{"compound": "a-SiO2 with a surface OH coverage of 4.1 per nm²", "system": "reaction [C6H4N3]* + HfCl4 → Cl* + [C6H4N3]HfCl3 at a full inhibitor layer of benzotriazole (bound by benzotriazole + OH* → C6H4N3* + H2O; 2.1 per nm²), 1.45 nm² cell, gas at 10 Pa", "method": "transition-state theory on ωB97M-V//r2SCAN+rVV10", "remark": "not checked against measurements; an unconfirmed saddle; one patch of a glass that a learned potential made; the slab has a lower form; with estimated vibrations", "base-10 logarithm of the per-site net rate in s⁻¹ at 150 °C, assuming no competing reactions": -4.5, "base-10 logarithm of the per-site net rate in s⁻¹ at 250 °C, assuming no competing reactions": -2.5, "base-10 logarithm of the per-site net rate in s⁻¹ at 350 °C, assuming no competing reactions": -2.1}
{"compound": "a-Al2O3 with a surface OH coverage of 7.2 per nm²", "system": "reaction InMe3 → InMe2* + Me* (InMe3 = trimethylindium), 1.11 nm² cell, gas at 10 Pa", "method": "transition-state theory on optB88-vdW//r2SCAN+rVV10", "remark": "r2SCAN+rVV10 missed its lab check on sticking probabilities; includes a surface proton's move; one patch of a glass that a learned potential made; the product can fall back, so it assumes a further step that takes 1 s; the slab has a lower form; with estimated vibrations", "base-10 logarithm of the per-site net rate in s⁻¹ at 150 °C, assuming no competing reactions": 0.1, "base-10 logarithm of the per-site net rate in s⁻¹ at 250 °C, assuming no competing reactions": -2.8, "base-10 logarithm of the per-site net rate in s⁻¹ at 350 °C, assuming no competing reactions": -4.8, "base-10 logarithm of the per-site net rate in s⁻¹ at 450 °C, assuming no competing reactions": -6.2}